Simulation summary

When m-GaTe is calculated with PBEsol+D3(BJ), the electron effective mass is 0.11 electron masses.